First-principles data

Within HSE06+D3, SrAl2SnO6 (strontium aluminum tin oxide) in #164 is found to have a bulk modulus of 160 GPa.
C8H10FNO in #2 was studied in rVV10, where its bulk modulus equals 15 GPa.
ordered Ta0.5Nb0.5As in #7 was studied in PET-MAD-S 1.6 (machine-learned potential), where its bulk modulus equals 157 GPa.
W6NiGa intermetallic in #200 was studied in SevenNet-0 (machine-learned potential), where its bulk modulus equals 327 GPa.
Within PET-MAD-S 1.6 (machine-learned potential), CsBiH in C2/m is found to have a bulk modulus of 9 GPa.
Within SevenNet-l3i5+D3(BJ) (machine-learned potential), Sc2CI2 in #166 (C2/m before relaxation) is found to have a bulk modulus of 60 GPa.
Al2STe2 in #44 was studied in BLYP, where its bulk modulus equals 19 GPa.
MgFeO2 (magnesium iron oxide) in #123 was studied in MACE-MPA-0 (machine-learned potential), where its bulk modulus equals 129 GPa.
CoAg5Al intermetallic in #107 was studied in PET-OMat-S (machine-learned potential), where its bulk modulus equals 97 GPa.
ordered Mg0.875Cd0.125 in #187 was studied in PBEsol, where its bulk modulus equals 40 GPa.
InGa5Sb3As3 in #25 was studied in r2SCAN, where its bulk modulus equals 58 GPa.
CoAg2Sn4 in C2/m (on the lattice of PdAg2Sn4) was studied in r2SCAN, where its bulk modulus equals 49 GPa.